First-principles data

compound	space group	case	method	remark	electron affinity [eV]	experiment
zinc-blende ZnTe	-	(110)-oriented surface, 10.7 Å film	HSE	-	3.10	ZnTe (F-43m): electron affinity = 3.5 eV (300 K)
SiGe5C6	P31m	(10-10)-oriented surface, 9.5 Å film	LDA	-	4.36	-
β-Sn3N4	P63/m	(0001)-oriented surface, 8.6 Å film	HSEsol	-	5.54	-
BaYbPBr	R3m	(11-20) surface, 6.7 Å film	HSEsol	4f levels left out	2.24	-
rhombohedral Sb2Se3	-	sheet, 3 layers	HSE	-	4.90	Sb2Se3 (Pnma): electron affinity = 4.15 eV
MgWO4	I41/amd	(110)-oriented surface, 9.5 Å film	RPBE	-	3.11	-
MgAl2H8	-	sheet	GGA-PBEsol	-	3.23	-
antifluorite Mg2Ge	Fm-3m	(111)-oriented surface, 14.7 Å film	GGA-PBEsol	-	2.93	-
3R-MoS2	R3m	sheet, 2 layers	LDA	doubtful	4.42	MoS2 (P63/mmc): electron affinity = 4 eV
SnGeSb2Te5	Cm	(010)-oriented surface, 12.4 Å film	HSEsol	-	4.08	-
ordered In0.5Al0.5Sb	P3m1	(11-20)-oriented surface, 11.2 Å film	LDA	-	4.10	-
AuInTe2	R3m	(11-20) surface, 6.8 Å film	GGA-PBE	-	4.21	-
ilmenite MgSnO3	-	(11-20)-oriented surface, 5.2 Å film	LDA	-	5.08	-
AuBr	P42/ncm	sheet, 2 layers	PBE+D3(BJ)	-	3.62	-
delta-CsPbI3	-	(010)-oriented surface, 9.5 Å film	r²SCAN	-	2.78	-
B2NP	R3m	(11-20)-oriented surface, 10.1 Å film	r²SCAN	-	4.76	-